Computed values

When NaSrP (P-62m) (cell parameters taken from NaBaP) is calculated with GW (G0W0@PBEsol), the theoretical smallest valence-to-conduction band gap at the same k-point is 1.644 eV.
When Tl2BaPtO4 (I-4m2) is calculated with DFT-HSE06, the enthalpy of formation is -0.90 eV atom⁻¹.
When HfZrV2Si2 (I4mm) is calculated with DFT-PBEsol, the enthalpy of formation is -0.78 eV atom⁻¹.
We ran vdW-DF-C09 on MgZn2O3 (P3m1) (under 20 GPa pressure) and found that its V/N is 10.6 A^3/atom.
We ran r2SCAN+rVV10 on Hf3PtS3Se5 (P3m1) ((0001) in-plane biaxial strain of -2%) and found that its strain perpendicular to the (0001) plane is 1.324 %.
When NiAgIn4 (P4/mmm) is calculated with WC, the theoretical VBM–CBM gap is 0.00 eV.
When CdY2ScN (P4/mmm) (cell parameters taken from MgY2ScN) is calculated with sX-LDA, the electronic density of states near the Fermi level (within about 0.2 eV) is 0.570 states/eV per atom.
We ran DFT-HSE06 on Cs4RbCuO2Te (P4/mmm) and found that its theoretical smallest valence-to-conduction band gap at the same k-point is 1.976 eV.
When Mg2HgZn2Se5 (I-4m2) (under 1 GPa pressure) is calculated with DFT-HSE06, the theoretical VBM–CBM gap is 1.96 eV.
When Zr2AlSb3 (P-4m2) is calculated with PET-MAD-S 1.6 (machine-learned potential) (remark: without LO-TO splitting), the highest optical phonon frequency at Γ is 269 cm-1.
We ran r2SCAN+rVV10 on Hf2RhAu3 (P4mm) and found that its electronic density of states near the Fermi level (within about 0.2 eV) is 0.415 states/eV per atom.
We ran DFT-HSE06 on Sr2LaBiO6 (R-3) and found that its ρ is 6.418 g cm⁻³, its mean NN distance is 2.206 Å, its length of lattice vector a is 6.145 Å, its c lattice constant is 14.70 Å and its average nearest-neighbor distance at the 6-coordinate Sr site is 2.630 Å.